Relaxed structures from a DFT study of C on B's site next to interstitial H in BN (F-43m)

They can include metastable forms, forms that only their symmetry keeps from distorting, and reference structures, such as a clean host or a free molecule. Many lattices were held, and may come from another functional. Learned potentials proposed many of the starting structures, and made any amorphous part.

A supercell with the defect (107 B, 1 C, 1 H and 108 N atoms, charge -1, net moment 1 μB), relaxed in HSE06:
217
Lattice="0 10.8294 0 -10.8294 0 0 0 0 10.8294" pbc="T T T"
B -7.23 0.006 0
B -5.413 1.804 0
B -10.823 3.599 0
B -7.202 3.628 0.009
B -9.025 5.417 0
B -5.413 5.417 0.002
B -3.621 7.208 0.005
B -1.814 9.015 0.027
B -9 1.829 0.065
H -10.564 0.266 0.392
N -6.315 0.907 0.904
N -2.693 0.887 0.894
N -4.505 2.705 0.901
N -0.883 2.692 0.898
N -8.071 2.758 0.912
N -9.923 4.514 0.904
N -6.303 4.526 0.904
N -2.703 4.505 0.9
N -8.125 6.324 0.901
N -4.52 6.31 0.902
N -0.905 6.315 0.902
N -9.942 8.136 0.894
N -6.324 8.126 0.9
N -2.743 8.086 0.903
N -8.137 9.946 0.898
N -4.514 9.925 0.902
N -9.717 1.112 1.128
N -1.058 9.771 1.06
B -5.414 0.001 1.803
B -9 0.062 1.845
B -10.768 1.829 1.845
B -7.203 1.819 1.82
B -3.597 1.796 1.799
B -9.01 3.626 1.82
B -5.405 3.613 1.806
B -1.793 3.597 1.799
B -7.216 5.424 1.806
B -3.609 5.409 1.804
B 0.001 5.415 1.803
B -9.033 7.232 1.799
B -5.42 7.22 1.804
B -1.814 7.212 1.81
B -7.232 9.036 1.799
B -3.617 9.016 1.81
B -0.037 9.023 1.823
B -1.806 10.792 1.823
N -4.51 0.903 2.706
N -0.892 0.901 2.714
N -6.301 2.718 2.715
N -2.701 2.703 2.704
N -8.111 4.529 2.715
N -4.508 4.512 2.709
N -0.901 4.513 2.708
N -9.927 6.32 2.706
N -6.318 6.322 2.709
N -2.713 6.307 2.711
N -8.127 8.129 2.704
N -4.522 8.116 2.711
N -0.908 8.088 2.741
N -9.928 9.937 2.715
N -6.317 9.929 2.708
N -2.742 9.921 2.741
N -8.066 0.914 2.764
N -9.915 2.763 2.764
B -10.827 0.002 3.605
B -7.199 0.009 3.628
B -9.007 1.822 3.627
B -5.405 1.808 3.612
B -1.794 1.798 3.605
B -10.82 3.63 3.628
B -7.211 3.618 3.614
B -3.603 3.606 3.607
B -9.022 5.424 3.612
B -5.413 5.416 3.61
B -1.805 5.409 3.608
B -7.223 7.226 3.607
B -3.615 7.215 3.61
B -0.007 7.209 3.618
B -9.031 9.035 3.605
B -5.42 9.024 3.608
B -1.815 9.015 3.616
B -3.62 10.823 3.618
N -9.921 0.909 4.516
N -6.3 0.906 4.525
N -2.71 0.902 4.513
N -8.108 2.721 4.526
N -4.506 2.709 4.513
N -0.901 2.713 4.516
N -9.923 4.53 4.525
N -6.312 4.518 4.516
N -2.707 4.509 4.512
N -8.12 6.323 4.513
N -4.515 6.315 4.514
N -0.905 6.306 4.518
N -9.927 8.12 4.513
N -6.32 8.122 4.512
N -2.717 8.112 4.517
N -8.117 9.928 4.516
N -4.524 9.925 4.518
N -0.906 9.923 4.514
B -9.02 0.003 5.409
B -5.414 0.001 5.418
B -10.826 1.809 5.409
B -7.209 1.811 5.418
B -3.608 1.804 5.412
B -9.019 3.62 5.418
B -5.41 3.612 5.416
B -1.804 3.609 5.413
B -7.218 5.419 5.416
B -3.61 5.412 5.415
B 0.001 5.416 5.418
B -9.025 7.221 5.412
B -5.418 7.219 5.415
B -1.81 7.211 5.412
B -7.221 9.026 5.413
B -3.619 9.02 5.412
B -0.003 9.021 5.407
B -1.808 10.826 5.407
N -8.114 0.907 6.312
N -4.517 0.903 6.313
N -0.904 0.904 6.307
N -9.922 2.715 6.312
N -6.312 2.712 6.321
N -2.709 2.709 6.313
N -8.118 4.517 6.321
N -4.511 4.512 6.319
N -0.903 4.513 6.315
N -9.926 6.312 6.313
N -6.317 6.318 6.319
N -2.711 6.312 6.318
N -8.12 8.12 6.313
N -4.518 8.118 6.318
N -0.908 8.111 6.305
N -9.925 9.925 6.307
N -6.316 9.927 6.315
N -2.718 9.921 6.305
B -7.214 0.002 7.211
B -9.018 1.811 7.207
B -5.414 1.806 7.221
B -1.809 1.805 7.206
B -10.828 3.616 7.211
B -7.217 3.612 7.224
B -3.609 3.608 7.22
B -9.024 5.415 7.221
B -5.415 5.415 7.222
B -1.806 5.411 7.219
B -7.221 7.22 7.22
B -3.614 7.216 7.22
B -0.002 7.205 7.204
B -9.024 9.021 7.206
B -5.418 9.023 7.219
B -1.815 9.014 7.197
B -3.624 10.827 7.204
B -0.003 10.826 7.197
N -9.919 0.911 8.092
N -6.317 0.904 8.122
N -2.733 0.899 8.088
N -8.12 2.71 8.122
N -4.511 2.708 8.122
N -0.9 2.717 8.102
N -9.925 4.512 8.122
N -6.315 4.514 8.124
N -2.708 4.509 8.121
N -8.121 6.318 8.122
N -4.515 6.315 8.123
N -0.905 6.311 8.117
N -9.931 8.096 8.088
N -6.321 8.121 8.121
N -2.713 8.116 8.116
N -8.112 9.929 8.102
N -4.519 9.924 8.117
N -0.919 9.911 8.075
B -9.009 0.011 8.987
B -5.417 -0.001 9.024
B -10.819 1.82 8.987
B -7.224 1.806 9.032
B -3.611 1.798 9.018
B -9.024 3.605 9.032
B -5.413 3.608 9.026
B -1.799 3.606 9.021
B -7.221 5.417 9.026
B -3.609 5.411 9.025
B -0.001 5.413 9.024
B -9.031 7.218 9.018
B -5.418 7.22 9.025
B -1.808 7.215 9.025
B -7.223 9.03 9.021
B -3.614 9.021 9.025
B -0.016 8.984 8.964
B -1.845 10.814 8.963
N -0.93 0.893 9.779
N -9.937 9.899 9.779
N -8.128 0.904 9.932
N -4.513 0.901 9.924
N -9.925 2.701 9.932
N -6.312 2.711 9.928
N -2.695 2.693 9.921
N -8.118 4.517 9.928
N -4.509 4.509 9.926
N -0.901 4.509 9.925
N -9.928 6.317 9.924
N -6.321 6.321 9.926
N -2.712 6.31 9.925
N -8.137 8.135 9.921
N -4.519 8.118 9.925
N -0.906 8.111 9.917
N -6.32 9.929 9.925
N -2.718 9.923 9.917
C -0.162 10.667 10.388
B -1.78 1.777 10.822
B -3.601 3.601 10.827
B -1.803 5.412 10.828
B -7.228 7.228 10.827
B -0.007 7.225 10.824
B -9.053 9.049 10.822
B -5.418 9.026 10.828
B -3.604 10.823 10.824
